Calculated properties

r²SCAN shifted to the HSE06 gap gives RuBaK2O4 (I-4m2) a no(589 nm) of 2.13 and a refractive index n in the crystallographic c direction at λ = 589 nm of 1.72.
r²SCAN+rVV10 predicts that C24H14O4 (P-1) has a theoretical direct band gap of 2.49 eV.
r²SCAN shifted to the HSE06 gap predicts that Nb2PmCs3O8 (P-3m1) has a no(589 nm) of 1.82 and a refractive index n in the crystallographic c direction at λ = 589 nm of 1.85.
r²SCAN+rVV10 gives YBa2CsBr8 (P2/m) a mean atomic volume of 38 Å3/atom.
r²SCAN gives AlZnTi3 (Cmcm) a mean atomic volume of 16 Å3/atom.
r²SCAN+U+rVV10 predicts that MnBe2Br6 (Ibam) has a mean atoms-in-molecules (AIM) charge on Be of 1.69 e, a mean atoms-in-molecules (AIM) charge on Mn of 1.33 e and a mean atoms-in-molecules (AIM) charge on Br of -0.78 e.
r²SCAN predicts that Au10AgSr (Pmmm) has a color coordinate L* of 80, an a* (CIELAB colour) of -1, a b* of 6 and a metric chroma C*ab of 7.
r²SCAN+rVV10 gives RhLa2Te (R-3m) an average QTAIM atomic volume of La of 23.4 Å³, an average QTAIM atomic volume of Rh of 31.6 Å³ and an average QTAIM atomic volume of Te of 41.0 Å³.
HSE gives YTmTl2Se4 (P2/m) (remark: 4f levels left out) a theoretical VBM–CBM gap of 1.6 eV.
r²SCAN gives BiGdO2S (P3m1) an ab-plane hole mass of 1.7 m_0 and a hole eff. mass (c direction) of 0.39 m_0.
r²SCAN gives Ga2Ag4Ba3 (C2/m) a Drude plasma frequency of 2.94 eV, a root mean square (RMS) electron velocity on the Fermi surface of 3.93 ×10⁵ m/s, a ρ0λ product of 25.2 ×10⁻¹⁶ Ω m², a lowest plasma frequency ωp of 2.31 eV, a maximum plasma frequency of 3.48 eV and a product of resistivity and electron mean free path along the most favourable axis of 20.4 ×10⁻¹⁶ Ω m².
r²SCAN predicts that CoMgSb (P4/nmm) has a mean atomic volume of 18 Å3/atom.
r²SCAN gives GaMn8Nb3 (P3m1) an average QTAIM atomic volume of Nb of 16.0 Å³, an average QTAIM atomic volume of Mn of 13.4 Å³ and an average QTAIM atomic volume of Ga of 16.1 Å³.
r²SCAN+U predicts that HgCuLi2F6 (P21/c) has a magnitude of the spin contribution to the copper magnetic moment in the presence of SOC of 0.80 μB.
r²SCAN+rVV10 predicts that La5S6 (C2/m) has an average QTAIM atomic volume of La of 22.2 Å³ and an average QTAIM atomic volume of S of 31.5 Å³.
r²SCAN gives potassium silver nitrate (P21/c) a main component Vzz of the EFG tensor at K of 1.24 ×10²¹ V/m², a quadrupole asymmetry parameter for potassium of 0.55, a magnitude of e²qQ/h at the K site of 1.80 MHz, a K NQR frequency ν_NQR (highest line) of 0.945 MHz, a main component Vzz of the EFG tensor at Ag of -5.40 ×10²¹ V/m² and a quadrupole asymmetry parameter for silver of 0.92.
r²SCAN gives Na2Ba6Nb2O17P2 (P-3m1) a main component Vzz of the EFG tensor at Na of -0.22 ×10²¹ V/m², a quadrupole asymmetry parameter for sodium of 0.00, a magnitude of e²qQ/h at the Na site of 0.559 MHz, a Na NQR frequency ν_NQR (highest line) of 0.279 MHz, a main component Vzz of the EFG tensor at Nb of -1.22 ×10²¹ V/m² and a quadrupole asymmetry parameter for niobium of 0.00.
r²SCAN+U+rVV10 predicts that Ag2CoI4 (I-42m) has a theoretical VBM–CBM gap of 2.0 eV.
r²SCAN predicts that Ni5Pt6 (P2/m) has a Ni 3d orbital occupancy per atom of 8.7, a normalized first moment of the occupied Ni 3d projected density of states about EF of -2.11 eV, a Pt 5d orbital occupancy per atom of 9.0 and a normalized first moment of the occupied Pt 5d projected density of states about EF of -3.48 eV.
r²SCAN gives gadolinium disulfide (P21/c) a bulk modulus K of 83 GPa.
r²SCAN predicts that SnInMg2Ba (P4/nmm) has an ε′(633 nm) of 9.5 and an Im(ε) at 633 nm of 16.
r²SCAN predicts that ZnPu2Si3 (Fmmm) has a theoretical Eg^SOC of 0.00 eV.
r²SCAN+rVV10 gives KLiNp2Br8 (P-1) a minimum Li–Br interatomic distance of 2.69 angstrom, a minimum Np–Br interatomic distance of 2.84 angstrom and a minimum K–Br interatomic distance of 3.14 angstrom.
r²SCAN gives Yb8Cl17 (C2/c) an average QTAIM atomic volume of Yb of 16.1 Å³ and an average QTAIM atomic volume of Cl of 28.4 Å³.
r²SCAN predicts that Cu5Rh5La2 (Pmmm) has a density of states at the Fermi level of 0.62 per eV per atom.
HSE predicts that MnZnBaF6 (P312) has a max abs(m) in Mn atomic spheres of 4.27 μB.
r²SCAN predicts that Ta3Pd (Cmmm) has an E_form of -0.2 eV/atom.
r²SCAN predicts that LiMgAs (F-43m) has a splitting of the top two valence bands of 0.00 eV.
r²SCAN gives Sn3AlZn4Ba2 (P-4m2) a density ρ of 6.19 g/cm3.
r²SCAN+U gives Na2Cu(NO3)4 (P21/c) an onset of opposite-spin states below the top of the valence band of 0.41 eV and an energy of the other spin channel's band edge above the conduction band minimum of 1.49 eV.
r²SCAN gives Ir2VTi (Cmcm) a nearest-neighbour V–V distance of 2.54 angstrom, a minimum V–Ir interatomic distance of 2.58 angstrom and a minimum Ti–Ir interatomic distance of 2.61 angstrom.
r²SCAN+U gives Lu2NiTiO6 (R-3) an avg. spin mag. moment per Ni (own + induced) of 2 μB.